With DFT-r2SCAN, we obtain for CuSc3SiS7 [#148] a crystal density of 3.01 g/cm^3, an E_hull (compound itself excluded from the hull) of 96 meV per atom and an energy of cohesion of 4.94 eV atom⁻¹.
Calculations on BaLaPd2As2O2 [#51] with DFT-r2SCAN yield a crystal density of 6.65 g/cm^3, an E_hull (compound itself excluded from the hull) of 51 meV per atom, an energy of cohesion of 5.02 eV atom⁻¹ and a total DOS at the Fermi energy of 0.26 per eV per atom.
With DFT-r2SCAN, we obtain for PdPt2Ag12Au21 [#47] a crystal density of 15.92 g/cm^3, an E_hull (compound itself excluded from the hull) of 6 meV per atom, an energy of cohesion of 3.45 eV atom⁻¹ and a total DOS at the Fermi energy of 0.24 per eV per atom.
With r2SCAN+rVV10, we obtain for KMg2ScO4 [#10] a crystal density of 3.60 g/cm^3, an E_hull (compound itself excluded from the hull) of 61 meV per atom and an energy of cohesion of 5.52 eV atom⁻¹.
With r2SCAN+rVV10, we obtain for BiAsO3 [#2] a crystal density of 6.63 g/cm^3 and an energy of cohesion of 4.12 eV atom⁻¹.
Calculations on Sc4Te4Se [#12] with r2SCAN+rVV10 yield a crystal density of 5.44 g/cm^3, an E_hull (compound itself excluded from the hull) of 34 meV per atom, an energy of cohesion of 4.78 eV atom⁻¹ and a total DOS at the Fermi energy of 0.47 per eV per atom.
With r2SCAN+rVV10, we obtain for NaMg2GaTe4 [#31] a crystal density of 4.01 g/cm^3, an E_hull (compound itself excluded from the hull) of 29 meV per atom and an energy of cohesion of 3.07 eV atom⁻¹.
Calculations on Ba2AlSe3 [#167] with r2SCAN+rVV10 yield a crystal density of 4.63 g/cm^3, an E_hull (compound itself excluded from the hull) of 117 meV per atom and an energy of cohesion of 4.53 eV atom⁻¹.
With DFT-HSE06, we obtain for ScCuSn [#186] a crystal density of 6.55 g/cm^3 and an E_hull (compound itself excluded from the hull) of -116 meV per atom.
Calculations on Co4Pt20BP3 [#123] with DFT-r2SCAN yield a crystal density of 17.19 g/cm^3, an E_hull (compound itself excluded from the hull) of 21 meV per atom, an energy of cohesion of 5.58 eV atom⁻¹ and a total DOS at the Fermi energy of 0.48 per eV per atom.
Calculations on HfSnS3 [#62] with DFT-r2SCAN yield a crystal density of 5.29 g/cm^3, an E_hull (compound itself excluded from the hull) of -15 meV per atom and an energy of cohesion of 4.99 eV atom⁻¹. Experiment gives it a density of 5.578 g/cm³ (orthorhombic, calculated from X-ray cell).
With DFT-r2SCAN, we obtain for TaMo5N9 [#8] a crystal density of 7.82 g/cm^3, an E_hull (compound itself excluded from the hull) of 12 meV per atom and a total DOS at the Fermi energy of 0.15 per eV per atom.
Calculations on Ag2Pd7F18 [#14] with r2SCAN+rVV10 yield a crystal density of 6.35 g/cm^3, an E_hull (compound itself excluded from the hull) of 29 meV per atom and an energy of cohesion of 3.38 eV atom⁻¹.
With DFT-r2SCAN, we obtain for CaMg3Pt2Ga2 [#156] a crystal density of 6.81 g/cm^3, an energy of cohesion of 3.74 eV atom⁻¹ and a total DOS at the Fermi energy of 0.326 per eV per atom.
Calculations on Y2TeO6 [#136] with DFT-r2SCAN yield a crystal density of 5.44 g/cm^3, an E_hull (compound itself excluded from the hull) of 74 meV per atom and an energy of cohesion of 5.78 eV atom⁻¹.
With DFT-r2SCAN, we obtain for BaSr2Cu2Sc2O5Te2 [#139] a crystal density of 5.84 g/cm^3, an E_hull (compound itself excluded from the hull) of 15 meV per atom and an energy of cohesion of 5.44 eV atom⁻¹.
With DFT-r2SCAN, we obtain for Hf2Hg2B3 [#164] a crystal density of 13.29 g/cm^3, an E_hull (compound itself excluded from the hull) of 28 meV per atom, an energy of cohesion of 5.28 eV atom⁻¹ and a total DOS at the Fermi energy of 0.24 per eV per atom.
Calculations on Ti8NiPt8Ge8 [#216] with DFT-r2SCAN yield a crystal density of 10.10 g/cm^3 and an energy of cohesion of 5.63 eV atom⁻¹.
Calculations on HgBeTe2 [#122] with r2SCAN+rVV10 yield a crystal density of 6.94 g/cm^3, an E_hull (compound itself excluded from the hull) of 13 meV per atom and an energy of cohesion of 2.69 eV atom⁻¹.
Calculations on KLa2CuMo4O16 [#1] with DFT-r2SCAN yield a crystal density of 4.93 g/cm^3, an E_hull (compound itself excluded from the hull) of 27 meV per atom and an energy of cohesion of 5.83 eV atom⁻¹.
Calculations on cadmium aluminate [#62] with DFT-r2SCAN yield a crystal density of 5.82 g/cm^3, an E_hull (compound itself excluded from the hull) of 49 meV per atom and an energy of cohesion of 5.48 eV atom⁻¹.
With DFT-r2SCAN, we obtain for ordered Sr0.25Ca0.75CuN [#111] a crystal density of 4.57 g/cm^3, an E_hull (compound itself excluded from the hull) of 13 meV per atom and an energy of cohesion of 4.18 eV atom⁻¹.
Calculations on Nb5Se8 [#194] with r2SCAN+rVV10 yield a crystal density of 6.64 g/cm^3, an E_hull (compound itself excluded from the hull) of -21 meV per atom, an energy of cohesion of 5.32 eV atom⁻¹ and a total DOS at the Fermi energy of 0.33 per eV per atom.
With DFT-r2SCAN, we obtain for Sc7C2O6 [#166] a crystal density of 4.15 g/cm^3, an E_hull (compound itself excluded from the hull) of 89 meV per atom, an energy of cohesion of 6.82 eV atom⁻¹ and a total DOS at the Fermi energy of 0.14 per eV per atom.